Calculated properties

| formula | symmetry | system | functional | remark | result |
|---|---|---|---|---|---|
| AlH<sub>2</sub>(N(CH<sub>3</sub>)<sub>2</sub>) on the Al-terminated NiAl(100) surface | - | - | r²SCAN+rVV10//rev-vdW-DF2 | the same calculation in rev-vdW-DF2 missed its lab check | adsorption energy (negative if bound) -3.47 eV; formation energy (against Al(s), CH4(g), NH3(g) and H2(g)) -0.72 eV |
| SiO2 on Si0.75Ge0.25(110) strained to Si | - | Si atom (bonded to 3 Si at 2.32 to 2.34 Å; 0.0 Å from the defect's centre; 1.0 Å into the Si0.75Ge0.25 from the interface) at a Si dangling bond (backed by three Si, a centre of the Pb family) (charge 0; spin moment 1 μB; 1.0 Å into the Si0.75Ge0.25 from the interface) in a stack | HSE06 | one small model of the interface | intrinsic-atomic-orbital (IAO) charge of Si (ground state) -0.10 e |
| cubic BAs | F-43m | As on B's site next to a vacancy of B, charge -1, atom: As with 4 As at 2.37 to 2.40 Å, part of the defect | PBEsol ΔSCF on r²SCAN geometries | such values missed their lab check; one k-point can split like atoms by about 0.3 eV; less sure, as charge may have moved towards the hole | core-level As 3d binding-energy shift (relative to the perfect crystal) -0.02 eV |
| ferroelectric Pca2_1 Hf<sub>0.5</sub>Zr<sub>0.5</sub>O<sub>2</sub>(001) film sandwiched between N-terminated TiN(111) electrodes under short-circuit conditions | - | 8 cation monolayers, ordered alloy, rock-salt TiN coherently strained to the film, ideal abrupt single-domain model, polarization with respect to cubic fluorite (Fm-3m), O-deficient top interface with 1/2 O missing per outermost cation, P away from the top interface | r²SCAN+rVV10 | the same calculation in HSE06 missed its lab check | electron barrier (interface that the polarization points away from) 2.45 eV; electron barrier (interface that the polarization points toward) 4.31 eV; hole barrier (interface that the polarization points away from) 2.23 eV; hole barrier (interface that the polarization points toward) 0.37 eV |
| clean Si(111)-(2×2) adatom–rest-atom surface | - | Hf atom (bonded to 4 Cl, and to Si of the surface) of intact adsorbed HfCl4, surface coverage 0.65 nm⁻² | HSE06 ΔSCF on r²SCAN+rVV10 geometries | not checked against measurements; the real surface's full reconstruction is left out; partly dissociated, with a bond stretched by over 18%; at best metastable, as a reacted form is lower; less sure, as electrons probably drifted into a level that the hole pulls down; less sure for a transition metal in a compound | core-level Hf 4f7/2 binding-energy shift (relative to Hf bonded to 4 Cl in gaseous HfCl4) -2.55 eV |
| F at a subsurface interstitial site of the Si-terminated C49-TiSi<sub>2</sub>(021) surface | - | axes a < c < b, the most weakly bound atom of an adsorbed layer of 9.8 F atoms/nm² (8 per cell), with the others left on the surface, most stable site up to 2.37 Å deep | rev-vdW-DF2 | this method missed its lab check on pure metals; the real surface would probably be partly covered by its own adatoms; a host atom moved far off its site; metastable, as a structure with a displaced host atom lies lower | energy relative to F on the surface 3.25 eV |
| NiCl<sub>2</sub>(ads) on (Ni,Si)-terminated NiSi(111) with CH<sub>3</sub>(ads) already present at 5.2 nm⁻² | - | cell cross-section 1.16 nm^2 | rev-vdW-DF2 | the layer rearranges into a higher form than its reference, and a lower one may exist; it may split as it lands | shortest bond from adsorbate Ni to surface Si 2.27 Å; shortest bond from adsorbate Ni to surface Ni 2.52 Å; shortest bond from adsorbate Cl to surface Ni 2.41 Å; shortest bond from adsorbate Cl to surface Si 2.19 Å; longest Ni-Cl bond length within the adsorbate 2.52 Å |
| hexagonal La<sub>2</sub>O<sub>3</sub> | P-3m1 | Zr<sub>La</sub>-V<sub>O</sub>, charge +2, spin 1/2, on the O site with 4 La at a mean 2.39 Å, about C3v symmetry, nucleus: O with 6 La at 2.63 to 2.80 Å, 2.63 Å from the atom with the most spin, mean of 3 alike | r²SCAN on HSE06 geometries | - | quadrupole coupling eQVzz/h of ¹⁷O 0.45 MHz; net spin on the atom (in its Voronoi cell) 0.034 electrons |
| SiO<sub>2</sub> on the basal planes of 4H-SiC | - | C atom (bonded to 1 C at 1.37 Å and 2 Si at 1.78 Å; bonded to the added C; 5.9 Å into the 4H-SiC from the interface at the Si face (0001) of 4H-SiC) at interstitial C (charge 0; spin moment 2 μB; 6.8 Å into the 4H-SiC from the interface at the Si face (0001) of 4H-SiC) in a stack | HSE06 ΔSCF | atoms' shifts narrowly missed their lab check; one small model of the interface; the mean of any spin-split line | core-level C 1s binding-energy shift (relative to the mean line inside the 4H-SiC without the defect) -0.31 eV |
| fluorinated monoclinic HfO<sub>2</sub>(-111) surface (18.3 F/nm²) | - | Si atom (bonded to 3 H and N) of intact adsorbed SiH3(NiPr2), surface coverage 0.76 nm⁻² | r²SCAN ΔSCF on r²SCAN+rVV10 geometries | not checked against measurements; the surface is metastable, as it has a lower form; a bond of the surface opens | core-level Si 2p3/2 binding-energy shift (relative to Si bonded to 3 H and N in gaseous SiH3(NiPr2)) 0.42 eV; initial-state part of the Si 2p3/2 shift (relative to Si bonded to 3 H and N in gaseous SiH3(NiPr2)) 1.60 eV; final-state (screening) part of the Si 2p3/2 shift (relative to Si bonded to 3 H and N in gaseous SiH3(NiPr2)) -1.18 eV |
| β-Si<sub>3</sub>N<sub>4</sub>(0001) (NH<sub>2</sub>: 6.0 nm⁻², NH: 6.0 nm⁻²) | - | band of the C-C stretch of CH2 bonded to C and Si (mixed with the rock of CH3 bonded to C; the higher in wavenumber of 2 such; one mode per cell) at the reacting site after the step N-H* + Si(nPr)Cl3 → N-Si(nPr)Cl2* + HCl, supercell cross-section 1.5 nm² | rev-vdW-DF2 | such values missed their lab check in r2SCAN+rVV10; the product may have lower forms | harmonic wavenumber 1061 cm-1 |
| non-crystalline In-Zn oxide of metal composition In:Zn = 2:1 | - | O atom (bonded to 3 In and 1 Zn; 3.03 Å from the defect) at an O vacancy (charge +2; the missing O was bonded to 4 In; nearest metals In at 2.3 Å, In at 2.4 Å, In at 2.5 Å, In at 2.8 Å and Zn at 3.4 Å) | HSE06 on r²SCAN geometries | such values missed their lab check; a learned potential made the glass | quadrupole coupling C_Q of ¹⁷O -1.93 MHz |